We ran HSE06 on a C atom (bonded to 1 H at 1.09 Å and 3 Si at 1.84 to 1.95 Å; bonded to the added H; 0.8 Å into the 4H-SiC from the interface at the C face (000-1) of 4H-SiC) at interstitial H (charge -1; 0.2 Å into the amorphous SiO2 from the interface at the C face (000-1) of 4H-SiC) in a stack of nitrided SiO2 on the polar faces of 4H-SiC (remark: one small model of the interface; atoms move off their sites) and found that its net charge on C from ground-state IAO population analysis is -1.00 e.